[LAK] Pb (Fm-3m): isotropic Poisson ratio (VRH) = 0.377, polycrystalline longitudinal sound velocity = 2.091 km/s, polycrystalline shear wave velocity = 0.930 km/s, Debye temperature derived from elastic moduli = 95.64 K [experiment: Poisson's ratio = 0.44 (cast), longitudinal speed of sound = 2.2 km/s (approximate), transverse speed of sound = 710 m/s (fcc, 293 K), Debye temperature = 88 K (fcc, 298 K)]
[GGA-PBEsol] antiperovskite Sc3InN (Pm-3m): isotropic Poisson ratio (VRH) = 0.191, polycrystalline longitudinal sound velocity = 6.790 km/s, polycrystalline shear wave velocity = 4.195 km/s, Debye temperature derived from elastic moduli = 533.6 K
[HSE] LiCa4P3N6 (Im-3m): isotropic Poisson ratio (VRH) = 0.257, polycrystalline longitudinal sound velocity = 6.455 km/s, polycrystalline shear wave velocity = 3.691 km/s, Debye temperature derived from elastic moduli = 496.2 K
[GGA-PBEsol] Sc3Ru2Pt (P4/mmm): isotropic Poisson ratio (VRH) = 0.316, polycrystalline longitudinal sound velocity = 5.218 km/s, polycrystalline shear wave velocity = 2.709 km/s, Debye temperature derived from elastic moduli = 356.3 K